First-principles data

thortveitite-type magnesium pyroarsenate
functional: r²SCAN
quadrupole coupling size (As): 124 MHz
highest NQR line (As): 61.9 MHz

Cs1 K1 O3 Pb1 (space group C2/c)
functional: r²SCAN
energy above hull: 0.0 meV/atom
cohesive energy: 3.53 eV/atom
density: 5.71 g/cm³
formation energy with spin-orbit coupling: -1.347 eV/atom

C3H4BrN3O3Pb (space group Pna21)
functional: r²SCAN+rVV10
electrons per atom (filled shells, Br 4p): 5.5
band centre from the valence band top (filled shells, Br 4p): -0.93 eV

C4H3BrO4 (space group P-1)
functional: r²SCAN + SOC
r2SCAN gap with the coupling: 2.96 eV